Crystal & Symmetry & Method & Result \\
\hline
CaBi$_2$F$_{12}$ & P$\bar{1}$, triclinic & DFT-HSE06 & calculated smallest direct gap 4.99 eV; bandgap calculated with spin–orbit coupling (SOC) 5.03 eV; calculated SOC-corrected minimum direct gap 5.03 eV \\
Sr$_3$GeSe$_4$ & Pmm2, orthorhombic & DFT-HSE06 & calculated smallest direct gap 1.75 eV; bandgap calculated with spin–orbit coupling (SOC) 1.61 eV \\
CaSO$_4$·2H$_2$O gypsum & - & GW (G0W0 from r2SCAN) & calculated smallest direct gap 9.66 eV; renormalisation factor Z at the valence-band maximum 0.81; quasiparticle renormalization factor Z at the CBM 0.88 \\
Ti2Co2BiSb & Pm & DFT-HSE06 & calculated smallest direct gap 1.25 eV; bandgap calculated with spin–orbit coupling (SOC) 1.21 eV; calculated SOC-corrected minimum direct gap 1.21 eV \\
antifluorite K$_2$Po & - & DFT-HSE06 & calculated smallest direct gap 2.40 eV; bandgap calculated with spin–orbit coupling (SOC) 1.71 eV; calculated SOC-corrected minimum direct gap 1.76 eV \\
Li$_2$CeYTe$_4$ & P2/m, monoclinic & DFT-HSE06 & calculated smallest direct gap 1.61 eV \\
Al2SbP & I-42d & r2SCAN+rVV10 & calculated smallest direct gap 1.46 eV; bandgap calculated with spin–orbit coupling (SOC) 1.37 eV \\
Rb2CdSbH & P21/m & r2SCAN+rVV10 & calculated smallest direct gap 1.85 eV; bandgap calculated with spin–orbit coupling (SOC) 1.69 eV \\
Sr$_3$MgV$_2$O$_9$ & P$\bar{3}$m1, trigonal & DFT-HSE06 & calculated smallest direct gap 2.72 eV; bandgap calculated with spin–orbit coupling (SOC) 2.58 eV \\
SrLaAgS3 & Pnma & DFT-HSE06 & calculated smallest direct gap 2.44 eV; bandgap calculated with spin–orbit coupling (SOC) 2.43 eV \\
Cs$_2$Sc$_2$PaS$_6$ & C2/m, monoclinic & r2SCAN+rVV10 & calculated smallest direct gap 0.33 eV; bandgap calculated with spin–orbit coupling (SOC) 0.17 eV \\
terlinguaite (Hg$_2$OCl) & - & DFT-r2SCAN & calculated smallest direct gap 2.17 eV; bandgap calculated with spin–orbit coupling (SOC) 2.08 eV \\
C$_{10}$H$_{10}$F$_6$N$_2$O$_4$ & P2$_1$/c, monoclinic & DFT-HSE06 & calculated smallest direct gap 5.75 eV; bandgap calculated with spin–orbit coupling (SOC) 5.73 eV \\
AgBe2F8Rb3 & P-3m1 & DFT-HSE06 & calculated smallest direct gap 5.91 eV; bandgap calculated with spin–orbit coupling (SOC) 5.82 eV \\
Ca$_3$Cu$_2$O$_5$ & Immm, orthorhombic & DFT-HSE06 & calculated smallest direct gap 3.49 eV \\
Li2VI4 & Cmmm & r2SCAN+U+rVV10 & calculated smallest direct gap 2.96 eV; bandgap calculated with spin–orbit coupling (SOC) 2.84 eV \\